Simulation summary

HfZrO4 (space group P-1), interstitial W, an ordered alloy
functional: DD-RSH-CAM
d_NN(W–O) at q = +6: 1.85 angstrom
d_NN(W–O) at q = +5: 1.89 angstrom
d_NN(W–O) at q = +4: 1.94 angstrom
d_NN(W–O) at q = +3: 2.04 angstrom
d_NN(W–O) at q = +2: 2.05 angstrom
d_NN(W–O) at q = +1: 2.09 angstrom

LiNbO3-type LiTaO₃, W atom occupying a Ta lattice site (W_Ta)
functional: DD-RSH-CAM
remark: this charge state isn't settled
d_NN(W–O) at q = +1: 1.82 angstrom
W off-site displacement, q = +1: 0.01 angstrom
d_NN(W–O) at q = 0: 1.82 angstrom
W off-site displacement, q = 0: 0.05 angstrom
d_NN(W–O) at q = -1: 1.96 angstrom
W off-site displacement, q = -1: 0.07 angstrom

tausonite (SrTiO₃), W atom occupying a Ti lattice site (W_Ti)
functional: DD-RSH-CAM
d_NN(W–O) at q = +2: 1.90 angstrom
W off-site displacement, q = +2: 0.00 angstrom
d_NN(W–O) at q = +1: 1.89 angstrom
W off-site displacement, q = +1: 0.00 angstrom
d_NN(W–O) at q = 0: 1.97 angstrom
W off-site displacement, q = 0: 0.00 angstrom

B-Nb₂O₅, W atom occupying a Nb lattice site (W_Nb)
functional: HSE06
d_NN(W–O) at q = +1: 1.74 angstrom
W off-site displacement, q = +1: 0.05 angstrom
d_NN(W–O) at q = 0: 1.74 angstrom
W off-site displacement, q = 0: 0.08 angstrom
d_NN(W–O) at q = -1: 1.83 angstrom
W off-site displacement, q = -1: 0.12 angstrom

bixbyite In₂O₃ (space group Ia3̄, No. 206), interstitial W atom (Wᵢ)
functional: DD-RSH-CAM
remark: this charge state isn't settled
d_NN(W–O) at q = +6: 1.84 angstrom
d_NN(W–O) at q = +5: 1.89 angstrom
d_NN(W–O) at q = +4: 1.82 angstrom
d_NN(W–O) at q = +3: 1.95 angstrom

cubic Y₂O₃ (space group Ia3̄, No. 206), interstitial W atom (Wᵢ)
functional: DD-RSH-CAM
d_NN(W–O) at q = +6: 1.89 angstrom
d_NN(W–O) at q = +5: 1.88 angstrom
d_NN(W–O) at q = +4: 2.00 angstrom
d_NN(W–O) at q = +3: 2.11 angstrom
d_NN(W–O) at q = +2: 2.15 angstrom
d_NN(W–O) at q = +1: 2.23 angstrom

α-SnO (space group P4/nmm), W on Sn's site
functional: DD-RSH-CAM
d_NN(W–O) at q = +2: 1.87 angstrom
W off-site displacement, q = +2: 0.52 angstrom
d_NN(W–O) at q = +1: 1.94 angstrom
W off-site displacement, q = +1: 0.36 angstrom

α-Ga₂O₃, W atom occupying a Ga lattice site (W_Ga)
functional: r2SCAN
d_NN(W–O) at q = 0: 2.08 angstrom
W off-site displacement, q = 0: 0.06 angstrom

cubic Dy₂O₃, interstitial W atom (Wᵢ)
functional: r2SCAN
d_NN(W–O) at q = +6: 1.93 angstrom
d_NN(W–O) at q = +5: 1.93 angstrom
d_NN(W–O) at q = +3: 2.13 angstrom
d_NN(W–O) at q = +2: 2.17 angstrom
d_NN(W–O) at q = +1: 2.23 angstrom
d_NN(W–O) at q = 0: 2.28 angstrom

cuprite Cu₂O, W atom occupying a Cu lattice site (W_Cu)
functional: HSE06
d_NN(W–O) at q = -1: 1.73 angstrom
W off-site displacement, q = -1: 0.47 angstrom

ZnInGaO4 (space group R3m), W on Zn's site
functional: HSE06
remark: this charge state isn't settled
d_NN(W–O) at q = +4: 1.79 angstrom
W off-site displacement, q = +4: 0.02 angstrom
d_NN(W–O) at q = +3: 1.82 angstrom
W off-site displacement, q = +3: 0.11 angstrom
d_NN(W–O) at q = +2: 1.92 angstrom
W off-site displacement, q = +2: 0.15 angstrom

quartz-type GeO₂, W atom occupying a Ge lattice site (W_Ge)
functional: r2SCAN
d_NN(W–O) at q = +2: 1.79 angstrom
W off-site displacement, q = +2: 0.01 angstrom
d_NN(W–O) at q = +1: 1.83 angstrom
W off-site displacement, q = +1: 0.04 angstrom
d_NN(W–O) at q = 0: 1.92 angstrom
W off-site displacement, q = 0: 0.06 angstrom